Computed values

formula & space group & system & theory & result \\
\hline
Hf$_{3}$TiN & C2/m, No. 12 & (20$\bar{1}$) facet & r²SCAN & surface energy γ 1.98 J/m² \\
TiNb3C4 & R-3m & - & r²SCAN & net spin moment 0.00 μB/atom \\